At the r²SCAN level, Zr2MnZn [P4/mmm] shows an optical dielectric constant (real part, 633 nm) of -2.4 and an imaginary part of the relative permittivity at 633 nm of 17. According to r²SCAN, Pd3Ca [R-3m] has a plasma frequency of 3.18 eV, a √⟨v_F²⟩ of 2.93 ×10⁵ m/s, a figure of merit ρ0λ of 17.3 ×10⁻¹⁶ Ω m², a minimum plasma frequency of 2.53 eV, a ħω_p (max) of 3.46 eV and a ρλ along the most favorable axis of 14.7 ×10⁻¹⁶ Ω m². According to r2SCAN+U, TaTiMnO6 [P42nm] has a mh* (ab plane) of 2.8 m_e and a m*h,∥c of 6.7 m_e. According to r²SCAN, Ti5MoIr4 [P4/mmm] has a PDOS(EF) of titanium 3d orbitals per eV per atom of Ti of 0.80, a PDOS(EF) of molybdenum 4d orbitals per eV per atom of Mo of 0.79 and a PDOS(EF) of iridium 5d orbitals per eV per atom of Ir of 0.70.